DFT results

## TaSnS3Se (space group P3m1), Ga substituting for Sn, 1 in 4
HSE12 results
density of states within about 0.4 eV of the Fermi level: 0.224 states/eV per atom